{"formula": "CoFe7", "sg": "Im-3m, no. 229", "case": "(001) biaxial strain, ε∥ = +2%, ε⊥ = 0", "xc": "DFT-PBEsol", "computed energy gap [eV]": 0.00}
{"formula": "CoFe2Pt", "sg": "Pmmm, no. 47", "xc": "EAM (force field)", "GH [GPa]": 40.32, "polycrystalline Young's modulus (Hill) [GPa]": 112.1, "Poisson's ratio νH in the Hill approximation": 0.390, "aggregate compressional wave velocity VP [km/s]": 4.192, "vt (polycrystal) [km/s]": 1.780, "θD from elastic constants [K]": 262.2}
{"formula": "alpha-quartz O2Si", "case": "-1.6% (0001) biaxial strain", "experiment": "unstrained O2Si (α-quartz (low quartz), P3121): density 2.65 g/cm³; unstrained O2Si (α-quartz, P3221): a = 4.916, c = 5.405 Å", "xc": "DFT (LDA)", "lattice parameter a [angstrom]": 4.774, "c-axis length [angstrom]": 5.370, "volumetric mass density [g/cm³]": 2.824, "average nearest-neighbor distance [angstrom]": 1.602, "minimum first-shell distance around O [angstrom]": 1.602, "longest O–neighbour distance in the first coordination sphere [angstrom]": 1.608}
{"formula": "CoGe6NiRu", "sg": "P3m1, no. 156", "xc": "DFT-PBEsol", "cell volume per atom [Å³/atom]": 15.5}